Calculated properties

bixbyite In2O3 (Ia-3), C on O's site next to Ga on In's site, charge +3, spin 1/2, on the In site with 6 O at a mean 2.19 Å, about C1 symmetry, nucleus: In with 5 O at 2.09 to 2.31 Å, 3.4 Å from the atom with the most spin | PBEsol on HSE06 geometries (remark: probably depends on the cell's size; the isotropic part lacks core polarization) | isotropic ¹¹⁵In hyperfine coupling a: 250 MHz | axial ¹¹⁵In hyperfine coupling b (A∥ = a + 2b): 0.79 MHz
zinc-blende InP (F-43m), B on In's site next to interstitial H, charge 0, spin 1/2, about C3v symmetry, nucleus: In with 4 P at 2.54 to 2.55 Å, 2.54 Å from the atom with the most spin, mean of 3 alike | r2SCAN on HSE06 geometries (remark: this charge is never the stable one; the isotropic part lacks core polarization; in a test radical the isotropic part was over 25% off the all-electron value) | isotropic ¹¹⁵In hyperfine coupling a: -75.4 MHz | axial ¹¹⁵In hyperfine coupling b (A∥ = a + 2b): -2.09 MHz